interstitial O near the interface of Al2O3 on Ga-terminated GaAs(001), 0.7 Å into the GaAs from interface 2, the lower cation-terminated (001) face of GaAs against Al2O3, bonded to 4 Al at charge 0, bonded to 2 Al at charge -2 by r2SCAN meta-GGA (remark: one site in one model; shallow levels aren't counted; the defect moves or rebonds away from this site; its depth differs with its charge) → most stable defect charge state with the Fermi energy at the valence-band maximum of GaAs 0.00 e, favored charge state under n-type-limit conditions, E_F = E_C of GaAs -2 e